Simulation summary

According to r2SCAN+rVV10, Mn2GaAl2Ge (space group P4mm) has an electronic density of states near the Fermi level (within about 0.2 eV) of 0.391 states/eV per atom, a spin polarization near the Fermi level of -16.84 % and a largest local spin magnetic moment μ_spin of 2.378 μ_B. At the PBEsol level, hexagonal Bi2 Co1 Hf6 (space group No. 189) (+3% isotropic strain within the (0001) plane) shows an electronic density of states near the Fermi level (within about 0.2 eV) of 0.652 states/eV per atom, a strain energy of 21.00 meV per atom and a mean in-plane stress (negative in compression) of 4.823 GPa. According to LDA, full-Heusler LiPd2Ge has an electronic density of states near the Fermi level (within about 0.2 eV) of 0.435 states/eV per atom and a mean Fermi velocity ⟨v_F⟩ of 7.279 10⁵ m/s. At the PBE level, B2 ScAl shows an electronic density of states near the Fermi level (within about 0.2 eV) of 0.419 states/eV per atom, a mean Fermi velocity ⟨v_F⟩ of 4.527 10⁵ m/s, a Voigt–Reuss–Hill shear modulus of 40.06 GPa, an E_Hill of 102.2 GPa, a stiffness matrix element C11 of 90.79 GPa and a stiffness matrix element C12 of 68.74 GPa. At the AM05 level, tetragonal Bi1 Ga1 O2 Te1 (space group No. 107) shows an electronic density of states near the Fermi level (within about 0.2 eV) of 0.189 states/eV per atom. According to PBE, CuPt-ordered Ga2AsSb (space group R3m) (remark: doubtful) has an electronic density of states near the Fermi level (within about 0.2 eV) of 0.027 states/eV per atom. According to revPBE, rock salt ZrN (space group No. 225) (uniaxial strain ∥ [001]: +1.5%) has an electronic density of states near the Fermi level (within about 0.2 eV) of 0.347 states/eV per atom, a mean Fermi velocity ⟨v_F⟩ of 9.771 10⁵ m/s, a strain energy of 3.791 meV per atom and a tension-positive uniaxial stress of 6.489 GPa. According to LDA (VWN), orthorhombic Ag1 Cu1 Sn2 (space group No. 25) has an electronic density of states near the Fermi level (within about 0.2 eV) of 0.368 states/eV per atom and a mean Fermi velocity ⟨v_F⟩ of 9.184 10⁵ m/s. At the LDA level, Sn2GeC (space group Pmm2) shows an electronic density of states near the Fermi level (within about 0.2 eV) of 0.317 states/eV per atom and a mean Fermi velocity ⟨v_F⟩ of 7.117 10⁵ m/s. According to PBE, B2 CoFe (space group No. 221) has an electronic density of states near the Fermi level (within about 0.2 eV) of 0.724 states/eV per atom, a mean Fermi velocity ⟨v_F⟩ of 3.818 10⁵ m/s, a spin polarization near the Fermi level of -56.62 %, a largest local spin magnetic moment μ_spin of 2.780 μ_B, a direction-averaged Drude plasma frequency of 6.385 eV and a direction-averaged ρλ of 7.600 10⁻¹⁶ Ω m². In experiments on CoFe (Pm-3m), the ordered moment is 2.9 μB (for Fe). According to PBEsol, orthorhombic Si2 Ti1 V1 (space group No. 71) has an electronic density of states near the Fermi level (within about 0.2 eV) of 0.635 states/eV per atom and a mean Fermi velocity ⟨v_F⟩ of 4.108 10⁵ m/s. At the PBEsol level, orthorhombic Fe1 Ni2 Pt1 (space group No. 25) shows an electronic density of states near the Fermi level (within about 0.2 eV) of 0.959 states/eV per atom, a mean Fermi velocity ⟨v_F⟩ of 2.684 10⁵ m/s, a spin polarization near the Fermi level of -59.04 % and a largest local spin magnetic moment μ_spin of 2.842 μ_B. At the LAK level, Pd3Ru2PtSi3 (space group Amm2) shows an electronic density of states near the Fermi level (within about 0.2 eV) of 0.497 states/eV per atom. According to PBEsol, a sheet of S1 Se1 Ti1 has an electronic density of states near the Fermi level (within about 0.2 eV) of 0.267 states/eV per atom. At the PBEsol+SOC level, BaFe2P2 (space group I4/mmm) (at 10 GPa) shows an electronic density of states near the Fermi level (within about 0.2 eV) of 0.471 states/eV per atom. At the r2SCAN level, trigonal Bi3 Ga2 In1 (space group No. 156) (-0.8% isotropic strain within the (0001) plane) shows an electronic density of states near the Fermi level (within about 0.2 eV) of 0.086 states/eV per atom. According to r2SCAN, hexagonal close-packed Pb has an electronic density of states near the Fermi level (within about 0.2 eV) of 0.520 states/eV per atom and a mean Fermi velocity ⟨v_F⟩ of 12.12 10⁵ m/s. At the PW91 level, hexagonal Pt1 Te1 (space group No. 194) shows an electronic density of states near the Fermi level (within about 0.2 eV) of 0.545 states/eV per atom and a mean Fermi velocity ⟨v_F⟩ of 6.662 10⁵ m/s. According to WC, hexagonal Sb1 Zn1 (space group No. 191) (remark: doubtful) has an electronic density of states near the Fermi level (within about 0.2 eV) of 0.582 states/eV per atom and a mean Fermi velocity ⟨v_F⟩ of 10.78 10⁵ m/s. According to r2SCAN, hexagonal Nb1 S2 Te2 W1 (space group No. 187) has an electronic density of states near the Fermi level (within about 0.2 eV) of 0.666 states/eV per atom. According to LDA, L10 PtPd (+1.5% isotropic strain within the (001) plane) has an electronic density of states near the Fermi level (within about 0.2 eV) of 1.881 states/eV per atom and a mean Fermi velocity ⟨v_F⟩ of 3.249 10⁵ m/s. According to LDA, monoclinic Co1 Fe1 Pt1 (space group No. 12) (+1% isotropic strain within the (100) plane) has an electronic density of states near the Fermi level (within about 0.2 eV) of 1.071 states/eV per atom, a spin polarization near the Fermi level of -42.78 %, a largest local spin magnetic moment μ_spin of 2.679 μ_B, a strain energy of 2.776 meV per atom and a mean in-plane stress (negative in compression) of 4.160 GPa. According to PBE, tetragonal Ta1 W6 (space group No. 139) (+1.5% isotropic strain within the (001) plane) has an electronic density of states near the Fermi level (within about 0.2 eV) of 0.362 states/eV per atom, a strain energy of 11.99 meV per atom and a mean in-plane stress (negative in compression) of 7.712 GPa. At the PBEsol level, tetragonal Fe4 Ni3 Pt1 (space group No. 139) (in the unit cell of Fe4CoNi3) shows an electronic density of states near the Fermi level (within about 0.2 eV) of 0.698 states/eV per atom, a spin polarization near the Fermi level of -10.97 % and a largest local spin magnetic moment μ_spin of 2.464 μ_B. At the PBE level, tetragonal Mg2 Pd1 Zn1 (space group No. 123) shows an electronic density of states near the Fermi level (within about 0.2 eV) of 0.295 states/eV per atom. At the PBE level, tetragonal Ag2 Co3 Fe3 Ga2 (space group No. 99) shows an electronic density of states near the Fermi level (within about 0.2 eV) of 0.622 states/eV per atom, a spin polarization near the Fermi level of -44.49 % and a largest local spin magnetic moment μ_spin of 2.792 μ_B. At the LDA level, trigonal Al1 Ga3 N3 Sb1 (space group No. 156) shows an electronic density of states near the Fermi level (within about 0.2 eV) of 0.158 states/eV per atom. According to PBEsol, hexagonal Mo1 N2 Nb1 (space group No. 194) has an electronic density of states near the Fermi level (within about 0.2 eV) of 0.311 states/eV per atom. At the r2SCAN level, monoclinic Nb1 Sb2 (space group No. 12) (-1.6% isotropic strain within the (010) plane) shows an electronic density of states near the Fermi level (within about 0.2 eV) of 0.140 states/eV per atom, a strain energy of 8.651 meV per atom and a mean in-plane stress (negative in compression) of -3.720 GPa. At the revPBE level, monoclinic Au1 Cu2 Ni3 Sn2 (space group No. 6) (-2.4% isotropic strain within the (001) plane) shows an electronic density of states near the Fermi level (within about 0.2 eV) of 0.520 states/eV per atom, a strain energy of 2.404 meV per atom and a mean in-plane stress (negative in compression) of -0.600 GPa. According to PBE, trigonal Lu1 Nb1 Te2 (space group No. 164) has an electronic density of states near the Fermi level (within about 0.2 eV) of 0.461 states/eV per atom and a mean Fermi velocity ⟨v_F⟩ of 3.046 10⁵ m/s. At the r2SCAN level, CrN (space group P63/mmc) shows an electronic density of states near the Fermi level (within about 0.2 eV) of 0.663 states/eV per atom.